* ZnO (P42/mnm): SevenNet-l3i5 (machine-learned potential) relative energy vs. the sphalerite-type polymorph 19.50 meV atom⁻¹